First-principles data

| Formula | Symmetry | System | Functional | Largest atomic magnetic moment from r²SCAN+U+V [Bohr magnetons] |
|---|---|---|---|---|
| monoclinic Cr3MgS4 | No. 15 | element: Cr | r2SCAN+U+V (U and V by linear response) | 3.54 |
| orthorhombic FeN2Si | No. 33 | element: Fe | r2SCAN+U+V (U and V by linear response) | 3.35 |
| elpasolite-type AgCs2F6K | - | element: Ag | r2SCAN+U+V (U and V by linear response) | 0.96 |
| monoclinic AgCrF7 | No. 12 | element: Ag | r2SCAN+U+V (U and V by linear response) | 0.95 |